At the r2SCAN+SOC level, an Y₄ScCu₅(101) slab (P4/mmm) (13.3 Å thick film) shows an electronic density of states near the Fermi level (within about 0.2 eV) of 0.665 states/eV per atom.

According to LDA, P substituting for S (site 3 of 3) in CdS (R3m) (1 in 12) (remark: doubtful: the moment doesn't fit the electron count, so bands are partly filled on this k-mesh) has a net spin magnetisation per cell of 0.554 μB and a maximum spin magnetic moment on a single atom of 0.100 μB.